Compound	Symmetry	Theory	Result
NiRh3Zn4	P4/mmm	r²SCAN	Ni 3d projected DOS at the Fermi level (states/eV per Ni atom) 0.55; Rh 4d projected DOS at the Fermi level (states/eV per Rh atom) 0.65; Zn 3d projected DOS at the Fermi level (states/eV per Zn atom) 0.018
CaPt2Si2	I4/mmm	r²SCAN	Ca 3d projected DOS at the Fermi level (states/eV per Ca atom) 0.36; Pt 5d projected DOS at the Fermi level (states/eV per Pt atom) 0.22; Si 3p projected DOS at the Fermi level (states/eV per Si atom) 0.35
CuPd4Pt	P2/m	r²SCAN	Pd 4d projected DOS at the Fermi level (states/eV per Pd atom) 1.27; Pt 5d projected DOS at the Fermi level (states/eV per Pt atom) 1.33; Cu 3d projected DOS at the Fermi level (states/eV per Cu atom) 0.30
CuNiVZn	P4mm	r²SCAN	V 3d projected DOS at the Fermi level (states/eV per V atom) 1.31; Ni 3d projected DOS at the Fermi level (states/eV per Ni atom) 0.61; Cu 3d projected DOS at the Fermi level (states/eV per Cu atom) 0.14; Zn 3d projected DOS at the Fermi level (states/eV per Zn atom) 0.009
In2Pt2Zn	P-3m1	r²SCAN	Pt 5d projected DOS at the Fermi level (states/eV per Pt atom) 0.20; Zn 3d projected DOS at the Fermi level (states/eV per Zn atom) 0.010; In 5s projected DOS at the Fermi level (states/eV per In atom) 0.059; In 5p projected DOS at the Fermi level (states/eV per In atom) 0.29
Co2CuPt3	P4/mmm	r²SCAN	Co 3d projected DOS at the Fermi level (states/eV per Co atom) 1.06; Pt 5d projected DOS at the Fermi level (states/eV per Pt atom) 0.36; Cu 3d projected DOS at the Fermi level (states/eV per Cu atom) 0.20
Li3Ag4Zn2	P-3m1	r²SCAN	Ag 4d projected DOS at the Fermi level (states/eV per Ag atom) 0.038; Zn 3d projected DOS at the Fermi level (states/eV per Zn atom) 0.005
AsSb2	C2/m	r2SCAN+rVV10	Sb 5s projected DOS at the Fermi level (states/eV per Sb atom) 0.055; Sb 5p projected DOS at the Fermi level (states/eV per Sb atom) 0.35; As 4s projected DOS at the Fermi level (states/eV per As atom) 0.051; As 4p projected DOS at the Fermi level (states/eV per As atom) 0.33
Ag3AlBa2Ge4	P-4m2	r²SCAN	Ba 5d projected DOS at the Fermi level (states/eV per Ba atom) 0.35; Ag 4d projected DOS at the Fermi level (states/eV per Ag atom) 0.10; Al 3p projected DOS at the Fermi level (states/eV per Al atom) 0.087; Ge 4s projected DOS at the Fermi level (states/eV per Ge atom) 0.033; Ge 4p projected DOS at the Fermi level (states/eV per Ge atom) 0.54
In2Ga3	R-3m	r²SCAN	In 5s projected DOS at the Fermi level (states/eV per In atom) 0.10; In 5p projected DOS at the Fermi level (states/eV per In atom) 0.23; Ga 4s projected DOS at the Fermi level (states/eV per Ga atom) 0.079; Ga 4p projected DOS at the Fermi level (states/eV per Ga atom) 0.27
Rh2TaTi	P4/mmm	r²SCAN	Ti 3d projected DOS at the Fermi level (states/eV per Ti atom) 0.39; Ta 5d projected DOS at the Fermi level (states/eV per Ta atom) 0.50; Rh 4d projected DOS at the Fermi level (states/eV per Rh atom) 0.28
AlAuCuSc	F-43m	r²SCAN	Sc 3d projected DOS at the Fermi level (states/eV per Sc atom) 0.71; Cu 3d projected DOS at the Fermi level (states/eV per Cu atom) 0.12; Au 5d projected DOS at the Fermi level (states/eV per Au atom) 0.090; Al 3p projected DOS at the Fermi level (states/eV per Al atom) 0.35
Nb3Se5	P1	r²SCAN	Nb 4d projected DOS at the Fermi level (states/eV per Nb atom) 0.14; Se 4p projected DOS at the Fermi level (states/eV per Se atom) 0.024
BaZnInBi2	C2/m	r2SCAN+rVV10	Ba 5d projected DOS at the Fermi level (states/eV per Ba atom) 0.18; Zn 3d projected DOS at the Fermi level (states/eV per Zn atom) 0.005; In 5s projected DOS at the Fermi level (states/eV per In atom) 0.14; In 5p projected DOS at the Fermi level (states/eV per In atom) 0.21; Bi 6s projected DOS at the Fermi level (states/eV per Bi atom) 0.028; Bi 6p projected DOS at the Fermi level (states/eV per Bi atom) 0.22
LaMgRu2Ge2	P4mm	r²SCAN	La 5d projected DOS at the Fermi level (states/eV per La atom) 0.57; La 4f projected DOS at the Fermi level (states/eV per La atom) 0.068; Ru 4d projected DOS at the Fermi level (states/eV per Ru atom) 0.42; Ge 4s projected DOS at the Fermi level (states/eV per Ge atom) 0.021; Ge 4p projected DOS at the Fermi level (states/eV per Ge atom) 0.24
O4SbSn	I4_1md	r²SCAN	Sn 5s projected DOS at the Fermi level (states/eV per Sn atom) 0.026; Sn 5p projected DOS at the Fermi level (states/eV per Sn atom) 0.011; Sb 5s projected DOS at the Fermi level (states/eV per Sb atom) 0.21; Sb 5p projected DOS at the Fermi level (states/eV per Sb atom) 0.016; O 2p projected DOS at the Fermi level (states/eV per O atom) 0.069
PdPt4Rh3	I4/mmm	r²SCAN	Rh 4d projected DOS at the Fermi level (states/eV per Rh atom) 1.81; Pd 4d projected DOS at the Fermi level (states/eV per Pd atom) 1.00; Pt 5d projected DOS at the Fermi level (states/eV per Pt atom) 1.15
La5Mg2Sc	I4/mmm	r²SCAN	La 5d projected DOS at the Fermi level (states/eV per La atom) 1.33; La 4f projected DOS at the Fermi level (states/eV per La atom) 0.13; Sc 3d projected DOS at the Fermi level (states/eV per Sc atom) 0.91
HfRhY	C2/m	r²SCAN	Y 4d projected DOS at the Fermi level (states/eV per Y atom) 0.70; Hf 5d projected DOS at the Fermi level (states/eV per Hf atom) 0.70; Rh 4d projected DOS at the Fermi level (states/eV per Rh atom) 0.19
AuCaMg3	P2_1/m	r²SCAN	Ca 3d projected DOS at the Fermi level (states/eV per Ca atom) 0.63; Au 5d projected DOS at the Fermi level (states/eV per Au atom) 0.037
CdGdPd2	P6_3/mmc	r²SCAN	Gd 5d projected DOS at the Fermi level (states/eV per Gd atom) 0.73; Gd 4f projected DOS at the Fermi level (states/eV per Gd atom) 0.027; Pd 4d projected DOS at the Fermi level (states/eV per Pd atom) 0.12; Cd 4d projected DOS at the Fermi level (states/eV per Cd atom) 0.010
La5Pt3	P6_3/mcm	r²SCAN	La 5d projected DOS at the Fermi level (states/eV per La atom) 0.95; La 4f projected DOS at the Fermi level (states/eV per La atom) 0.12; Pt 5d projected DOS at the Fermi level (states/eV per Pt atom) 0.16
FeNi2Pt3	Cmmm	r²SCAN	Fe 3d projected DOS at the Fermi level (states/eV per Fe atom) 0.37; Ni 3d projected DOS at the Fermi level (states/eV per Ni atom) 1.15; Pt 5d projected DOS at the Fermi level (states/eV per Pt atom) 0.41
N3Sr2W	C2/c	r²SCAN	Sr 4d projected DOS at the Fermi level (states/eV per Sr atom) 0.16; W 5d projected DOS at the Fermi level (states/eV per W atom) 0.53; N 2p projected DOS at the Fermi level (states/eV per N atom) 0.15